## MgSrS2O8 [No. 148], (0001) in-plane biaxial strain of +1.5%
r2SCAN meta-GGA results
lowest ω_opt(Γ) (< 0 if imaginary): 94.89 cm⁻¹

## Sn3Pt4Ti4Si [No. 25]
DFT (PBEsol) results
remark: doubtful
conduction-band effective mass: 0.65 m_0

## In2AgAsS2 [No. 119], 4 GPa
GW (G0W0 from HSE06) results
theoretical minimum direct band gap: 1.046 eV

## PbVO2 [No. 166], uniaxial strain ∥ [1-100]: +3%, transverse dimensions constant
DFT (PBEsol) results
remark: without LO-TO splitting
highest-frequency Γ mode without LO–TO splitting: 472 cm⁻¹